CaPr2Pd2 in #12
functional: r2SCAN
E_form: -0.62 eV atom⁻¹

thallium magnesium chloride in #62
functional: r2SCAN
E_form: -1.78 eV atom⁻¹

Li2MgZrO4 in #13
functional: r²SCAN+rVV10
E_form: -2.96 eV atom⁻¹

ThMgSb in I4/mmm
functional: PBE
E_form: -0.57 eV atom⁻¹

indium antimonate in #13
functional: r²SCAN+rVV10
E_form: -1.78 eV atom⁻¹

LaNiF7 in #4
functional: r²SCAN+U
E_form: -2.85 eV atom⁻¹

La3Al in #221
functional: PBE
E_form: -0.18 eV atom⁻¹

CaAcPtGe in Amm2
functional: r2SCAN
E_form: -0.95 eV atom⁻¹

CuAl2Te3Cl in #8
functional: HSE06+D3
E_form: -0.61 eV atom⁻¹

barium thioaluminate in #66
functional: r2SCAN
E_form: -1.74 eV atom⁻¹

PdGa2 in Fm-3m
functional: r2SCAN
E_form: -0.44 eV atom⁻¹

Pb2BiF7 in #79
functional: r2SCAN
E_form: -2.60 eV atom⁻¹

KTlCo2O4 in #82
functional: r²SCAN+U
E_form: -1.17 eV atom⁻¹

TbNiAl4 in #63
functional: r2SCAN
E_form: -0.59 eV atom⁻¹

UPS in P4/nmm
functional: r2SCAN
E_form: -1.48 eV atom⁻¹

NdNiSn2 in #63
functional: r2SCAN
E_form: -0.64 eV atom⁻¹